Calculated properties

DFT-r2SCAN predicts that an O atom (bonded to 3 In and 1 Ga; to 2 In and 1 Ga without the defect; 3.03 Å from the defect) at interstitial H (charge +1; as a hydroxyl; nearest metals Ga at 2.4 Å, In at 2.6 Å, In at 2.8 Å, In at 2.9 Å and Zn at 3.2 Å) in a-In–Ga–Zn–O with cation ratio In:Ga:Zn = 10:1:1 (remark: not checked against measurements; a learned potential made the glass; includes a lasting rearrangement of the glass; without the cell's charged background, about 0.2 eV higher per unit of positive charge; with the core hole its sign may differ) has an initial-state chemical shift of the O 1s binding energy from its mean in the defect-free film of 0.65 eV and a defect-induced initial-state shift in the O 1s binding energy of the same atom of 0.80 eV.

DFT-r2SCAN gives an O atom (bonded to 4 In; 3.94 Å from the defect) at interstitial H (charge +1; as a hydroxyl; nearest metals In at 2.5 Å, In at 2.6 Å, In at 2.7 Å, In at 2.8 Å and Zn at 2.9 Å) in amorphous In-Zn mixed oxide with a molar In-to-Zn ratio of 5:1 (remark: not checked against measurements; a learned potential made the glass; without the cell's charged background, about 0.2 eV higher per unit of positive charge; with the core hole its sign may differ) an initial-state chemical shift of the O 1s binding energy from its mean in the defect-free film of 0.35 eV and a defect-induced initial-state shift in the O 1s binding energy of the same atom of 0.14 eV.

DFT-r2SCAN gives an O atom (neighbours Ga at 1.83 Å (which has 4 O), Ga at 1.85 Å (5 O), Zn at 1.97 Å (4 O), Ga at 2.31 Å (4 O); 3.03 Å from the defect) at an O vacancy (charge 0; the missing O was bonded to 1 In and 2 Ga; nearest metals Ga at 1.5 Å, Ga at 1.6 Å, In at 2.3 Å, Zn at 2.9 Å and Zn at 2.9 Å) in a-In–Ga–Zn–O with cation ratio In:Ga:Zn = 1:2:1 (remark: not checked against measurements; a learned potential made the glass; with the core hole its sign may differ) an initial-state chemical shift of the O 1s binding energy from its mean in the defect-free film of -0.11 eV and a defect-induced initial-state shift in the O 1s binding energy of the same atom of -0.29 eV.

DFT-r2SCAN gives an O atom (bonded to 3 In and 1 Zn; 3.10 Å from the defect) at an O vacancy holding one H (charge +1; as H on metal; the missing O was bonded to 3 In; nearest metals In at 2.1 Å, In at 2.2 Å, In at 2.5 Å, Zn at 3.1 Å and Zn at 3.1 Å) in amorphous In-Zn mixed oxide with a molar In-to-Zn ratio of 2:1 (remark: not checked against measurements; a learned potential made the glass; without the cell's charged background, about 0.2 eV higher per unit of positive charge; with the core hole its sign may differ) an initial-state chemical shift of the O 1s binding energy from its mean in the defect-free film of 0.01 eV and a defect-induced initial-state shift in the O 1s binding energy of the same atom of 0.30 eV.

DFT-r2SCAN gives an O atom (bonded to 2 In and 1 Ga; 2.74 Å from the defect) at an O vacancy with one H 4.4 Å away (charge +1; as H on metal; the missing O was bonded to 1 In and 2 Ga; the metals nearest to the vacant site are Ga at 2.1 Å, Ga at 2.5 Å, In at 2.7 Å, In at 3.1 Å and Ga at 3.2 Å) in amorphous In-Ga oxide (In:Ga = 2:1) (remark: not checked against measurements; a learned potential made the glass; without the cell's charged background, about 0.2 eV higher per unit of positive charge; with the core hole its sign may differ) an initial-state chemical shift of the O 1s binding energy from its mean in the defect-free film of 0.46 eV and a defect-induced initial-state shift in the O 1s binding energy of the same atom of 0.15 eV.

DFT-r2SCAN predicts that an O atom (bonded to 1 In and 3 Zn; 3.12 Å from the defect) at an O vacancy holding two H (charge 0; as two H on metals; the missing O was bonded to 2 In and 1 Zn; nearest metals Zn at 1.8 Å, In at 1.9 Å, In at 2.4 Å, In at 3.1 Å and Zn at 3.6 Å) in amorphous In-Zn mixed oxide with a molar In-to-Zn ratio of 1:2 (remark: not checked against measurements; a learned potential made the glass; with the core hole its sign may differ) has an initial-state chemical shift of the O 1s binding energy from its mean in the defect-free film of -0.10 eV and a defect-induced initial-state shift in the O 1s binding energy of the same atom of 0.03 eV.

DFT-r2SCAN predicts that an O atom (bonded to 2 In and 2 Ga; 2.36 Å from the defect) at interstitial H (charge +1; as a hydroxyl; nearest metals Ga at 2.4 Å, In at 2.6 Å, Ga at 2.7 Å, Ga at 2.7 Å and In at 3.2 Å) in amorphous In-Ga-Zn oxide (In:Ga:Zn = 3:2:1) (remark: not checked against measurements; a learned potential made the glass; without the cell's charged background, about 0.2 eV higher per unit of positive charge; with the core hole its sign may differ) has an initial-state chemical shift of the O 1s binding energy from its mean in the defect-free film of -0.10 eV and a defect-induced initial-state shift in the O 1s binding energy of the same atom of 0.08 eV.

DFT-r2SCAN predicts that an O atom (bonded to 2 Ga and 1 Zn; 1.81 Å from the defect) at an O vacancy (charge +2; the missing O was bonded to 1 Ga and 2 Zn; nearest metals Ga at 1.9 Å, Zn at 2.6 Å, Zn at 3.0 Å, Ga at 3.0 Å and Zn at 3.6 Å) in amorphous Ga-Zn mixed oxide with a molar Ga-to-Zn ratio of 1:2 (remark: not checked against measurements; a learned potential made the glass; without the cell's charged background, about 0.2 eV higher per unit of positive charge; with the core hole its sign may differ) has an initial-state chemical shift of the O 1s binding energy from its mean in the defect-free film of 0.02 eV and a defect-induced initial-state shift in the O 1s binding energy of the same atom of 0.01 eV.